DFT results

compound; space group; case; method; result
Fe3GeTe2; P6_3/mmc; neutral missing tellurium atom (v_Te), 36-atom cell; rVV10; "DOS within ~0.4 eV of EF 0.782 states/eV per atom; electron spin polarization in an energy window around EF -18.79 %; total spin moment per cell 38.43 μ_B; maximum site-projected spin moment 2.550 μ_B"
Fe6Ga; R-3m; -; DFT (PBEsol); frequency of the lowest Γ-point optical mode (negative values denote imaginary frequencies) 153.9 cm-1